Simulation summary

1. niobium-doped WS<sub>2</sub> containing 5 mol% MoS<sub>2</sub>, with a dopant concentration of 10^20.6 cm⁻³, grown at 900 °C and anion share 0.87: VASP (PBEsol with hybrid band edges) log10 p (cm^-3) 20.60, supersaturation (μ − μ<sub>sat</sub>) 0.143 eV